DFT results

compound & case & method & remark & coadsorption energy E_coads of both reactant molecules (negative = bound) [eV] & reaction energy from separated reactants to separated products [eV] & E(separated products) − E(separated reactants) at the best site found [eV] & ΔE_rxn from isolated reactants to adsorbed products (before desorption) [eV] \\
\hline
(101̄0) face of α-quartz SiO₂ carrying 7.6 vicinal silanol groups per nm² & etch step (*O)3SiF + HF(g) + HF(g) → (*O)2SiF2 + *OH + HF(g) (HF breaking the Si-O back bond, with a second HF as the proton's relay), 1.31 nm² slab model & HSE06-D3(BJ)//r2SCAN+rVV10 & not checked against measurements; the reference surface relaxed to a lower form & -1.22 & 0.21 & -0.27 & -0.03 \\